(11-20) Ti$_{2}$Ta$_{2}$Ru$_{3}$Cu surface (R3m), thickness t = 6.6 Å by HSE06 (remark: doubtful: it includes the strain energy of another functional's geometry) → surface energy 2.41 J/m²
(001) Pd$_{6}$Au$_{2}$Ag surface (C2/m), thickness t = 7.9 Å by HSE06 (remark: doubtful: it includes the strain energy of another functional's geometry) → surface energy 1.56 J/m²
(001) Rb$_{2}$SrSnTe$_{4}$ surface (I-42m), thickness t = 15.9 Å by r2SCAN → surface energy 0.47 J/m²
(010) ZnTe surface (Pmmn), thickness t = 13.2 Å by BEEF-vdW → surface energy 0.14 J/m²; vs experiment: ZnTe (F-43m): surface energy 0.56 J/m² ((110) face, fracture energy, fracture experiments)
pyrite-type GeN2 (Pa-3), (001) surface, 11.7 Å film by MACE-MPA-0+D3(BJ) (machine-learned potential) → surface energy 1.31 J/m²
(110) Zr$_{2}$Ta$_{3}$C$_{5}$ surface (I4/mmm), thickness t = 9.1 Å by PBEsol → surface energy 1.63 J/m²
(100) Ta$_{3}$NbV surface (C2/m), thickness t = 13.2 Å by HSE06 (remark: doubtful: it includes the strain energy of another functional's geometry) → surface energy 2.78 J/m²
(11-20) IrRhNi$_{2}$Al$_{4}$ surface (R-3m), thickness t = 6.2 Å by vdW-DF2 (remark: doubtful: it includes the strain energy of another functional's geometry) → surface energy 0.97 J/m²
(110) half-Heusler HfRhAs surface, thickness t = 10.6 Å by r2SCAN+SOC → surface energy 1.85 J/m²
(110) VCrFe$_{2}$ surface (F-43m), thickness t = 4.0 Å by AM05 (remark: doubtful: it includes the strain energy of another functional's geometry) → surface energy 3.14 J/m²
MgAg2SiSSe3 (Cm), (010) surface, 16.2 Å film by PBEsol → surface energy 0.42 J/m²
(100) V$_{5}$Ru$_{2}$Fe surface (I4/mmm), thickness t = 4.1 Å by HISS (remark: doubtful: it includes the strain energy of another functional's geometry) → surface energy 3.20 J/m²